DFT results

## CsTlWBr6 (P-31c)
r2SCAN+U+rVV10 results
average Bader charge of Cs: 0.86 e
average Bader charge of Tl: 0.72 e
average Bader charge of W: 1.86 e
average Bader charge of Br: -0.57 e

## B4 Nb1 V2 (Immm)
r2SCAN meta-GGA results
average Bader charge of Nb: 1.45 e
average Bader charge of V: 1.11 e
average Bader charge of B: -0.92 e

## Rb2TlInF6 (R-3)
r2SCAN meta-GGA results
average Bader charge of Rb: 0.91 e
average Bader charge of Tl: 0.89 e
average Bader charge of In: 2.16 e
average Bader charge of F: -0.81 e

## Mg6IrPt2 (P-3m1)
r2SCAN meta-GGA results
average Bader charge of Mg: 1.53 e
average Bader charge of Ir: -2.30 e
average Bader charge of Pt: -3.45 e